Simulation summary

Ru diffusion along the Σ5 (310)[001] symmetric tilt grain boundary in fcc Ir; r²SCAN (remark: this method missed its lab check; not relaxed in its magnetic state); segregation energy referenced to the solute's lowest-energy site in bulk Ir (negative values favor segregation) -0.07 eV